DFT results

| Compound | Symmetry | Case | Method | Remark | Result | observed |
|---|---|---|---|---|---|---|
| CuAu-ordered GaAlN2 | - | - | r2SCAN | - | density 4.75 g/cc; ΔE vs. competing phases 16 meV/atom; E_coh per atom 5.12 eV per atom | - |
| Li8Cu8B9C30N9I16 | P2, #3 | - | HSE06 | - | calculated minimum direct band gap 0.92 eV; calculated SOC-corrected band gap 0.92 eV | - |
| Cu2HgSnSe4 | P-421m, #113 | - | r²SCAN+rVV10 | - | density 6.49 g/cc; ΔE vs. competing phases 26 meV/atom; E_coh per atom 3.19 eV per atom; DOS at EF 0.02 per eV per atom | Cu2HgSnSe4 (tetragonal, I-42m): density = 6.45 g/cm³ (experimental density) |
| Nb6Bi2O | P-4m2 | - | r²SCAN+rVV10 | - | volume per atom 17.9 Å³/atom | - |
| Ni2RhIr2 | Cmcm, #63 | - | r²SCAN+rVV10 | - | E_form 0.01 eV per atom | - |
| Si2TeS | P1 | - | r²SCAN+rVV10 | - | K0 25 GPa | - |
| Na2(H2O2)(PF6)2 | P-1, #2 | - | r²SCAN+rVV10 | - | volume per atom 11.3 Å³/atom | - |
| Sc7Al | P-6m2, #187 | - | r2SCAN | - | K0 60 GPa | - |
| (NO)(PF6) (nitrosonium hexafluorophosphate) | P212121, #19 | - | r²SCAN+rVV10 | - | density 2.77 g/cc; ΔE vs. competing phases -41 meV/atom; E_coh per atom 3.97 eV per atom | - |
| YBO3 (yttrium borate) | Cmcm, #63 | temperature: 300 | Boltzmann equation in PET-MAD, on a structure that the potential relaxed and DFT didn't | - | directionally averaged lattice contribution to the thermal conductivity at 300 K (MLFF + BTE) 6.56 W/(m·K); phonon thermal conductivity in the direction of highest conductivity at 300 K from Boltzmann transport calculations with an ML potential 7.38 W/(m·K); min. principal κL (300 K, BTE, MLIP) 5.79 W/(m·K); max/min LTC anisotropy at 300 K (MLIP-BTE) 1.27; direction-averaged LTC in the isotopically pure limit at 300 K (MLP-based phonon BTE) 6.58 W/(m·K); mean frequency-normalised phonon linewidth at 300 K from MLIP-based Boltzmann transport 1.70 % | - |
| Mg30FeVO32 | P4/mmm | - | r²SCAN+U | the magnetic order is undecided | largest site-resolved magnetic moment 3.45 μB; magnetisation μ0M 0.14 T; magnetic energy difference ΔE = E_other − EFM (lowest-energy other order) 0.0 meV per magnetic atom | - |
| BaPt | Fm-3m, #225 | - | r²SCANh | - | calculated band gap Eg 0.82 eV | - |
| CaBeSiO4 | I-4, #82 | - | a learned potential, at 300 K with vibrations, on a structure that the potential relaxed and DFT didn't | - | volume at 300 K from a machine-learned potential including vibrational effects 11.54 Å³/atom | - |
| MnSe (manganese selenide) | P63/mmc, #194 | (10-10)-oriented surface | r2SCAN | - | ionization potential 5.37 eV | - |
| cubic barium stannate | - | temperature: 300, grain: 20, mass of: O, mass: 4.0 | Boltzmann equation in the hybrid HSE06, with O's mass set to 4 | - | ⟨κl⟩ (300 K, BTE, HSE06, one element assigned a different mass) 12.82 W/(m·K); largest principal value of the HSE06 BTE lattice thermal conductivity tensor at 300 K after mass substitution on one element 12.82 W/(m·K); lowest directional κL at 300 K from the HSE06 phonon Boltzmann transport equation with one element's mass modified 12.82 W/(m·K); lattice thermal conductivity anisotropy ratio κ_max/κ_min at 300 K (BTE, HSE06, one element's mass changed) 1.00; isotopically pure κ_lat at 300 K (orientational average, phonon BTE, HSE06, mass substitution on one element) 13.29 W/(m·K); mean frequency-normalised phonon broadening at 300 K from HSE06 Boltzmann transport with one element's atomic mass artificially changed 2.22 % | - |
| ZnIn3S4 | R-3m, #166 | - | r2SCAN | - | magnetization M 0.00 μ_B/atom | - |